## Hf4N3 [R3m], neutral Hf vacancy (site 1 of 4), 28-atom cell, Hf-rich
r2SCAN results
remark: doubtful: it includes the strain energy of another functional's geometry
formation energy: 2.94 eV

## cubic perovskite BaSnO$_{3}$, V$_{\mathrm{Ba}}^{×}$ center, 40-atom supercell, referenced to the pure elements
PBE+D3(BJ) results
remark: doubtful: it includes the strain energy of another functional's geometry
formation energy: 9.69 eV

## Si4GeC3 [P-43m], neutral Ge vacancy, 32-atom cell, from the pure elements
PET-OMAD-S (machine-learned potential) results
formation energy: 0.90 eV

## Ti$_{4}$AlC$_{2}$As [P$\bar{6}$m2], V$_{\mathrm{Al}}^{×}$ center, 32-atom supercell, referenced to the pure elements
SevenNet-0 (machine-learned potential) results
formation energy: 2.20 eV

## LaLuO3 [P-3m1], neutral O vacancy (12-fold site), 30-atom cell, from the pure elements
r2SCAN results
remark: doubtful: it includes the strain energy of another functional's geometry
formation energy: 6.77 eV

## wurtzite AlN [P63mc], neutral N vacancy, 36-atom cell, N-rich
PET-OMat-S+D3(BJ) (machine-learned potential) results
formation energy: 4.78 eV

## LiGaAsI [R3m], Ga$_{\mathrm{i}}^{×}$ center, 28-atom supercell, referenced to the pure elements
PBE results
formation energy: 1.66 eV

## ordered Mg$_{0.5}$Zn$_{0.5}$Ga$_{2}$O$_{4}$ [F$\bar{4}$3m], Zn$_{\mathrm{Ga}}^{×}$ center, 28-atom supercell, referenced to the pure elements
PBEsol results
formation energy: 3.01 eV